Calculations on H interstitial at the C-core Lomer dislocation in SiC (carborundum) (#216) (Burgers vector 1/2⟨110⟩, line along ⟨110⟩, glide plane (001), core structure: 5/7 ring, one defect per 12.3 Å of line) with r2SCAN meta-GGA (remark: the crystal between the cell's cores is strongly sheared) yield a distance from H to its nearest atom (in the bulk, charge +1) of 1.11 Å and a Löwdin charge of H (in the bulk, charge +1) of 0.27 e.

Calculations on a Zn atom (bonded to 4 O; 3.30 Å from the defect) at an O vacancy holding one H (charge -1; as H on metal; the missing O was bonded to 2 Ga and 1 Zn; nearest metals Ga at 1.7 Å, Ga at 1.8 Å, Zn at 3.1 Å, Zn at 3.3 Å and In at 3.4 Å) in low-density amorphous InGaZnO4 (5.24 g/cm³) with r2SCAN meta-GGA (remark: not checked against measurements; a learned potential made the glass; metals trap two of the electrons, and in HSE06 such forms are almost never as stable as charge +1; without the cell's charged background, about 0.2 eV higher per unit of positive charge; with the core hole its sign may differ) yield an initial-state Zn 1s binding-energy shift (relative to its element's mean in the defect-free film) of -0.12 eV and an initial-state Zn 1s binding-energy shift (relative to the same atom without the defect) of -0.04 eV.